With r²SCAN, we obtain for ordered W0.5Mo0.5N [#44] a formation energy of -0.3 eV/atom.

In the lab, GaAs (F-43m) shows a hole mass of 0.5 m_e (298 K). With PBE+D3(BJ), we obtain for zinc-blende gallium(III) arsenide a hole mass (harmonic mean over directions) of 0.065 m_e.